DFT results

Formula	Space group	Case	Method	Remark	Result
Lu2Cu2SrPbS6	Amm2	+0.75% uniaxial strain along [100]	r2SCAN meta-GGA	-	elastic strain energy 0.387 meV/atom; uniaxial stress σ (positive in tension) 0.779 GPa
C4H6Cl10Ge4	P-1, triclinic	-0.5% [010] uniaxial strain	r²SCAN+D3(BJ)-ATM	-	average volume per atom 19.5 Å³ per atom
ordered Mg0.6Hg0.4Te	I-4m2, tetragonal	-	DFT (PBEsol)	without LO-TO splitting	top zone-centre optical mode 274 cm-1
AlTaCo2	P4/mmm, tetragonal	-	mBEEF	-	density of states within about 0.2 eV of the Fermi energy 0.611 states/eV per atom; avg. Fermi velocity vF 4.456 10⁵ m/s
SnTiCa2PN3	Pm, monoclinic	-	HSE06 hybrid DFT	-	shortest Ca–neighbor distance in the first coordination shell 2.400 Å; maximum first-shell bond length around calcium 2.801 Å
Zn2Rh4TiMg	P4/mmm, tetragonal	shear strain of +1.2% between the [100] and [001] directions	MGGAC	-	density of states within about 0.2 eV of the Fermi energy 0.350 states/eV per atom
Pd3NiCo4	R-3m, rhombohedral	-	EAM (force field)	-	average volume per atom 12.7 Å³ per atom
SnCoCuSe4	Imma, orthorhombic	-	DFT (PBEsol)	-	density of states within about 0.4 eV of the Fermi energy 0.377 states/eV per atom
Ag3Cd	Pm-3m, cubic	-	WC	-	density of states within about 0.2 eV of the Fermi energy 0.267 states/eV per atom; avg. Fermi velocity vF 12.72 10⁵ m/s
ordered AgAl0.5Ga0.5O2	P2/m, monoclinic	-	DFT (PBEsol)	doubtful	⟨ε∞⟩ 6.165; directionally averaged long-wavelength refractive index 2.483
Re2GaC	P63/mmc	at 5 GPa	DFT (PBEsol)	-	density of states within about 0.2 eV of the Fermi energy 0.786 states/eV per atom
VW2S5Te	P3m1, trigonal	-	r²SCAN+D3(BJ)+SOC	-	density of states within about 0.2 eV of the Fermi energy 0.162 states/eV per atom; maximum site-projected spin moment 0.981 Bohr magnetons; largest absolute orbital contribution to an atom's magnetic moment 0.004 Bohr magnetons